{"formula": "triclinic Y₆CoBr₁₀ (yttrium cobalt bromide)", "sg": "#2", "case": "(010) facet, 8.0 Å thick film", "xc": "HSE", "maximum local spin moment [μ_B]": 1.096}